Calculated properties

| formula | symmetry | system | method | remark | result |
|---|---|---|---|---|---|
| CmO2 | Fm-3m | (311) surface plane, 9.7 Å thin film | PBEsol | doubtful | calculated VBM–CBM gap 0.0 eV |
| Ga6PAs5 | R3 | - | r2SCANh | - | calculated maximum bandgap in the neighbourhood of the Fermi energy 1.658 eV; calculated highest occupied to lowest unoccupied eigenvalue gap 1.658 eV |
| Ag5 Sr1 | F-43m | point defect O_{i}^{×}, 24-site supercell, μ_Ag at the Ag-rich limit | SCAN | doubtful: it includes the strain energy of another functional's geometry | formation enthalpy -2.1 eV |
| Al3 Ga1 Ge2 W3 | C2 | (001) surface plane, 20.0 Å thin film | r2SCAN+SOC | - | work function 4.4 eV |
| ordered In0.875Al0.125As0.375Sb0.625 | P3m1 | - | HSE06 | - | calculated highest occupied to lowest unoccupied eigenvalue gap 0.000 eV |
| zincblende MgS | - | - | PET-OMat-S (machine-learned potential) | - | longitudinal wave velocity of the polycrystalline aggregate 6.337 km/s; polycrystalline shear wave velocity 3.107 km/s; Debye temperature from elastic constants 364.8 K |
| As4 Si2 Sr3 | C2/c | (001) surface plane, 12.4 Å thin film | PBEsol | - | calculated minimum direct energy gap 1.003 eV |
| ordered CuAlSeTe0.5S0.5 | P1 | - | PBEsol+D3(BJ) | - | electron band mass 0.17 mₑ |
| Ca2 In1 Ir2 | - | (100)-oriented film, slab thickness of about 10 Å, indexed in the ordered cell, Ca atoms nearest the surface replaced with Ba | GAM | - | density of states within about 0.2 eV of the Fermi energy 0.619 states/eV per atom |
| Hf2 Ni4 Si4 Zr1 | C2/m | - | r2SCAN+rVV10 | - | density of states within about 0.4 eV of the Fermi energy 0.342 states/eV per atom |
| ordered W0.5Mo0.5STe | P21/m | - | optPBE-vdW | - | density of states within about 0.4 eV of the Fermi energy 0.331 states/eV per atom |
| As4 Ca2 Mg1 Pd3 | P-4m2 | point defect Pt_{Pd} (4-fold site), substitution level 1/12 | optB88-vdW | doubtful: it includes the strain energy of another functional's geometry | substitutional energy 0.1 eV |
| Hf13Re2Te10 | P1 | close pair | LDA | doubtful: it includes the strain energy of another functional's geometry | pair association energy (negative favors association) 1.566 eV |
| Sr2PdZn3Ga4 | C222 | - | AM05 | - | density of states within about 0.4 eV of the Fermi energy 0.408 states/eV per atom |
| Co2 S25 | P1 | near pair | PBEsol+DMFT | - | largest long-lived d-shell local moment in the paramagnetic state 1.802 Bohr magnetons; instantaneous d-shell moment (maximum over sites) 1.994 Bohr magnetons |
| Fr1 Ga1 S2 | C2/c | - | PET-MAD-S 1.6+D3(BJ) (machine-learned potential) | - | average volume per atom 32 A^3/atom |
| tiemannite (HgSe) | - | - | OFR2 | - | calculated highest occupied to lowest unoccupied eigenvalue gap 0.000 eV |
| Mn1 O6 Sr1 Te1 | P312 | (11-20) surface plane, 10.2 Å thin film | PBEsol | - | specific surface energy 1.2 J/m^2 |
| In1 N1 | P42/mnm | - | PBEsol | - | Hill-averaged shear modulus GH 44.71 GPa; E_VRH 119.9 GPa; c11 159.9 GPa; c12 95.00 GPa; c13 100.6 GPa; c33 234.2 GPa |
| CoNi4Si10 | I4/m | (100) surface, 8.5 Å film | HSE06 | doubtful: it includes the strain energy of another functional's geometry | specific surface energy 1.7 J/m^2 |
| Ag1 F1 O1 | - | (010)-oriented film, thickness: approx. 10 Å, indexing: ordered cell | r2SCAN | doubtful: the cell's symmetry or starting geometry may have kept it from a lower structure | ionization energy 5.7 eV |
| W3MoC4 | Imm2 | - | PBEsol | - | E_form -0.2 eV atom⁻¹ |
| Al1 B2 N3 | Pm | point defect V_{Al}^{×} (site 1 of 2), calculated in a cell of 48 atoms | r2SCANh | - | calculated highest occupied to lowest unoccupied eigenvalue gap 1.913 eV; net spin magnetization integrated over the cell 3 Bohr magnetons; maximum spin magnetic moment on a single atom 0.611 Bohr magnetons |
| Pd1 Sn5 | Fmmm | point defect Bi_{Sn} (site 1 of 3), substitution level 1/20 | PBEsol | - | substitutional energy 0.1 eV |